With r²SCAN+U, we obtain for tetragonal CrHfTaO₆ in P4₂nm a heat of formation of -3.19 eV/atom.